HSE06 run on monoclinic HfO2 [P21/c], (Nb_{Hf}–V_{O}) defect complex, charge -2, spin 1/2, on the O site with 4 Hf at a mean 2.20 Å, about C1 symmetry, nucleus: O with 2 Hf at 2.01 to 2.02 Å and 1 Nb at 2.08 Å, 2.08 Å from the atom with the most spin (remark: the sign means little, as η is near 1) finished: ¹⁷O quadrupolar coupling constant CQ = -1.02 MHz, asymmetry of the EFG tensor = 0.96
r2SCAN on HSE06 geometries run on monoclinic ZrO2, (Ga_{Zr}–Sc_{Zr}) defect complex, charge -1, spin 1/2, about C1 symmetry, nucleus: O with 3 Zr at 2.05 to 2.20 Å, 2.73 Å from the atom with the most spin (remark: this charge is never the stable one; the sign means little, as η is near 1) finished: ¹⁷O quadrupolar coupling constant CQ = 1.09 MHz
r2SCAN on HSE06 geometries run on alpha-Al2O3 [R-3c], Ga on Al's site next to Mg on Al's site, charge 0, spin 1/2, about C1 symmetry, nucleus: O with 3 Al at 1.86 to 1.95 Å and 1 Ga at 2.08 Å, 2.54 Å from the atom with the most spin finished: ¹⁷O quadrupolar coupling constant CQ = 2.44 MHz, Voronoi atomic spin population ρ = 0.055 electrons